Calculated properties

Task: estimate the r²SCAN result for the (10-10) surface of w-BN in P63mc.
Answer: ionization potential 6.64 eV

Q: What does r²SCAN give for a (0001)-oriented Lu2Te3 surface in R-3m?
A: The ionization potential is 5.99 eV.